DFT results

At the r²SCAN+rVV10 level, Mn4In4Se5S5 (No. 8) shows a shear modulus of 17.3 GPa, a Young's modulus of 45.2 GPa, a Poisson ratio of 0.31, a density of 4.82 g/cm³, a hydrostatic bulk modulus of 38.3 GPa and a universal anisotropy index of 1.5. According to r2SCAN, Cu3(SeO3)2Cl2 (No. 2) has a shear modulus of 17.5 GPa, a Young's modulus of 45.6 GPa, a Poisson ratio of 0.30, a density of 4.18 g/cm³, a hydrostatic bulk modulus of 28.5 GPa and a universal anisotropy index of 4.0. According to r2SCAN, Hf4CuAg (No. 123) has a shear modulus of 57.3 GPa, a Young's modulus of 149 GPa, a Poisson ratio of 0.30, a density of 12.6 g/cm³, a hydrostatic bulk modulus of 122 GPa and a universal anisotropy index of 0.46. According to r²SCAN+U+rVV10, VCl3·6H2O (No. 14) has a shear modulus of 8.7 GPa, a Young's modulus of 23.0 GPa, a Poisson ratio of 0.32, a density of 1.92 g/cm³, a hydrostatic bulk modulus of 21.2 GPa and a universal anisotropy index of 0.58. At the r²SCAN+rVV10 level, Ba4PdCu (No. 10) shows a shear modulus of 5.5 GPa, a Young's modulus of 14.4 GPa, a Poisson ratio of 0.31, a density of 4.43 g/cm³, a hydrostatic bulk modulus of 12.1 GPa and a universal anisotropy index of 0.73. According to r2SCAN, LaY3S4 (Pm-3m) has a shear modulus of 44.9 GPa, a Young's modulus of 116 GPa, a Poisson ratio of 0.30, a density of 4.97 g/cm³, a hydrostatic bulk modulus of 94.7 GPa and a universal anisotropy index of 2.8. Experiment gives Mn2TiO4 (P4322) a density of 4.49 g/cm³ (α). According to r²SCAN+U, tetragonal spinel manganese orthotitanate has a shear modulus of 54.9 GPa, a Young's modulus of 147 GPa, a Poisson ratio of 0.34, a density of 4.51 g/cm³, a hydrostatic bulk modulus of 155 GPa and a universal anisotropy index of 0.64. According to r2SCAN, SrPd3In2 (No. 191) has a shear modulus of 45.1 GPa, a Young's modulus of 117 GPa, a Poisson ratio of 0.29, a density of 8.33 g/cm³, a hydrostatic bulk modulus of 90.4 GPa and a universal anisotropy index of 0.15. According to r²SCAN+rVV10, C4H24B2MgN4 (No. 18) has a shear modulus of 7.7 GPa, a Young's modulus of 20.0 GPa, a Poisson ratio of 0.30, a density of 1.10 g/cm³, a hydrostatic bulk modulus of 16.2 GPa and a universal anisotropy index of 0.59. According to r²SCAN+U, BFN (No. 225) has a shear modulus of 93.7 GPa, a Young's modulus of 236 GPa, a Poisson ratio of 0.26, a density of 6.44 g/cm³, a hydrostatic bulk modulus of 165 GPa and a universal anisotropy index of 0.17. At the r2SCAN level, Ni2Pt4Cu3 (No. 12) shows a shear modulus of 72.9 GPa, a Young's modulus of 196 GPa, a Poisson ratio of 0.35, a density of 15.3 g/cm³, a hydrostatic bulk modulus of 211 GPa and a universal anisotropy index of 1.0. According to r2SCAN, AgTaWO6 (No. 163) has a shear modulus of 27.7 GPa, a Young's modulus of 74.8 GPa, a Poisson ratio of 0.35, a density of 7.92 g/cm³, a hydrostatic bulk modulus of 59.9 GPa and a universal anisotropy index of 3.4. As measured, GdPdBi (F-43m) has a Young's modulus of 102 GPa (half-Heusler, polycrystal, PEM). At the r²SCAN+rVV10 level, half-Heusler GdPdBi shows a shear modulus of 42.1 GPa, a Young's modulus of 109 GPa, a Poisson ratio of 0.29, a density of 10.5 g/cm³, a hydrostatic bulk modulus of 88.4 GPa and a universal anisotropy index of 0.00. According to r2SCAN, TiNi6Al5 (Immm) has a shear modulus of 80.0 GPa, a Young's modulus of 208 GPa, a Poisson ratio of 0.30, a density of 6.16 g/cm³, a hydrostatic bulk modulus of 176 GPa and a universal anisotropy index of 1.4. At the r2SCAN level, CaLa14Mg (No. 123) shows a shear modulus of 17.0 GPa, a Young's modulus of 40.3 GPa, a Poisson ratio of 0.19, a density of 5.51 g/cm³, a hydrostatic bulk modulus of 21.4 GPa and a universal anisotropy index of 0.83. In the lab, HoAgSe2 (P212121) shows a density of 7.17 g/cm³ (orthorhombic, AgErSe2 type, X-ray). At the r2SCAN level, HoAgSe2 (No. 19) shows a shear modulus of 25.0 GPa, a Young's modulus of 65.7 GPa, a Poisson ratio of 0.31, a density of 7.28 g/cm³, a hydrostatic bulk modulus of 57.9 GPa and a universal anisotropy index of 0.12. At the r2SCAN level, Ca2Rh4GeSb3 (P-4m2) shows a shear modulus of 34.3 GPa, a Young's modulus of 93.3 GPa, a Poisson ratio of 0.36, a density of 7.60 g/cm³, a hydrostatic bulk modulus of 112 GPa and a universal anisotropy index of 0.11. At the r2SCAN level, LaHfGe3 (P63/mmc) shows a shear modulus of 62.2 GPa, a Young's modulus of 154 GPa, a Poisson ratio of 0.23, a density of 8.12 g/cm³, a hydrostatic bulk modulus of 95.9 GPa and a universal anisotropy index of 0.05. At the r2SCAN level, Ti2Cu3Al (No. 194) shows a shear modulus of 74.2 GPa, a Young's modulus of 189 GPa, a Poisson ratio of 0.28, a density of 6.24 g/cm³, a hydrostatic bulk modulus of 140 GPa and a universal anisotropy index of 0.05. At the r2SCAN level, Sr2Au4InGe3 (No. 115) shows a shear modulus of 26.4 GPa, a Young's modulus of 71.2 GPa, a Poisson ratio of 0.35, a density of 9.68 g/cm³, a hydrostatic bulk modulus of 76.6 GPa and a universal anisotropy index of 0.29. Experimentally, Na6Fe2(CO3)4(SO4) (ferrotychite, Fd-3) has a density of 2.79 g/cm³. According to r²SCAN+U, Na6Fe2(CO3)4(SO4) (No. 70) has a shear modulus of 30.7 GPa, a Young's modulus of 79.1 GPa, a Poisson ratio of 0.29, a density of 2.90 g/cm³, a hydrostatic bulk modulus of 61.9 GPa and a universal anisotropy index of 0.02. According to r2SCAN, ScMgZrZn (No. 99) has a shear modulus of 37.1 GPa, a Young's modulus of 94.8 GPa, a Poisson ratio of 0.28, a density of 4.57 g/cm³, a hydrostatic bulk modulus of 70.8 GPa and a universal anisotropy index of 3.6. According to r2SCAN, Ag3Zn4Al4 (No. 2) has a shear modulus of 21.5 GPa, a Young's modulus of 59.8 GPa, a Poisson ratio of 0.39, a density of 6.64 g/cm³, a hydrostatic bulk modulus of 85.6 GPa and a universal anisotropy index of 3.8. According to r²SCAN+U, YCrTiO5 (No. 55) has a shear modulus of 82.4 GPa, a Young's modulus of 214 GPa, a Poisson ratio of 0.30, a density of 4.91 g/cm³, a hydrostatic bulk modulus of 171 GPa and a universal anisotropy index of 0.41. At the r²SCAN+rVV10 level, BaBSe3 (No. 12) shows a shear modulus of 9.9 GPa, a Young's modulus of 26.1 GPa, a Poisson ratio of 0.32, a density of 4.46 g/cm³, a hydrostatic bulk modulus of 19.0 GPa and a universal anisotropy index of 3.5. At the r2SCAN level, Sc5HfRh4 (No. 123) shows a shear modulus of 53.6 GPa, a Young's modulus of 141 GPa, a Poisson ratio of 0.31, a density of 7.58 g/cm³, a hydrostatic bulk modulus of 124 GPa and a universal anisotropy index of 0.06. At the r2SCAN level, YCuAl2 (No. 63) shows a shear modulus of 44.8 GPa, a Young's modulus of 115 GPa, a Poisson ratio of 0.29, a density of 4.53 g/cm³, a hydrostatic bulk modulus of 89.1 GPa and a universal anisotropy index of 1.6. According to r²SCAN+U, orthorhombic perovskite lutetium cobalt oxide has a shear modulus of 116 GPa, a Young's modulus of 299 GPa, a Poisson ratio of 0.28, a density of 9.41 g/cm³, a hydrostatic bulk modulus of 229 GPa and a universal anisotropy index of 0.22. At the r2SCAN level, CaSn (Cmcm) shows a shear modulus of 25.8 GPa, a Young's modulus of 64.3 GPa, a Poisson ratio of 0.24, a density of 4.35 g/cm³, a hydrostatic bulk modulus of 41.7 GPa and a universal anisotropy index of 0.42. At the r2SCAN level, SrLa14Y (P4/mmm) shows a shear modulus of 14.9 GPa, a Young's modulus of 36.5 GPa, a Poisson ratio of 0.23, a density of 5.65 g/cm³, a hydrostatic bulk modulus of 22.5 GPa and a universal anisotropy index of 1.5. According to r²SCAN+U, Cs7Fe2O8 (No. 14) has a shear modulus of 11.1 GPa, a Young's modulus of 29.2 GPa, a Poisson ratio of 0.32, a density of 4.87 g/cm³, a hydrostatic bulk modulus of 26.0 GPa and a universal anisotropy index of 0.51. According to r2SCAN, Zr5Ru4Ag (P4/mmm) has a shear modulus of 69.0 GPa, a Young's modulus of 182 GPa, a Poisson ratio of 0.32, a density of 8.98 g/cm³, a hydrostatic bulk modulus of 167 GPa and a universal anisotropy index of 0.26.